Q: What does r²SCAN give for MgTa3Ru4 (I4/mmm)?
A: The N(E_F) including spin-orbit coupling is 0.44 per eV per atom and the cohesive energy per atom with spin-orbit coupling (SOC) is 6.58 eV atom⁻¹.

Q: What does r²SCAN give for WIr2 (#63)?
A: The N(E_F) including spin-orbit coupling is 0.62 per eV per atom and the cohesive energy per atom with spin-orbit coupling (SOC) is 7.05 eV atom⁻¹.

Task: estimate the r²SCAN result for Ca2AgAu (Pmc21).
Answer: N(E_F) including spin-orbit coupling 0.49 per eV per atom

Task: estimate the r²SCAN result for AuGaSn (F-43m).
Answer: N(E_F) including spin-orbit coupling 0.32 per eV per atom